SrZn11Al (C2/m)
functional: r²SCAN
Sr 4d contribution to N(E_F) in states per eV per Sr atom: 0.53
Zn 3d contribution to N(E_F) in states per eV per Zn atom: 0.006
Al 3p contribution to N(E_F) in states per eV per Al atom: 0.25

tetragonal Co8Al (I4/mmm, #139)
functional: r²SCAN
bulk modulus B: 197 GPa

HfZrRhIr (F-43m)
functional: r²SCAN
minimum hafnium–rhodium bond distance d_min: 2.83 Å
minimum zirconium–iridium bond distance d_min: 2.83 Å
minimum zirconium–rhodium bond distance d_min: 2.83 Å

monoclinic La3IrC4 (C2/m, #12)
functional: r²SCAN
maximum ρλ over the transport axes: 69.9 ×10⁻¹⁶ Ω m²

rhombohedral InCrSe2 (R-3m, #166)
functional: r²SCAN
atomic volume: 23.7 Å3/atom

orthorhombic MgRuGa (Pmmm, #47)
functional: r²SCAN
Ru 4d contribution to N(E_F) in states per eV per Ru atom: 0.64
Ga 4s contribution to N(E_F) in states per eV per Ga atom: 0.021
Ga 4p contribution to N(E_F) in states per eV per Ga atom: 0.18

cubic HfNiPtAl (F-43m, #216)
functional: r²SCAN
dip position in the reflection spectrum: 660 nm
reflectance at the dip: 31 %

Mg6Rh2Pd (P-3m1)
functional: r²SCAN
dip position in the reflection spectrum: 520 nm
reflectance at the dip: 48 %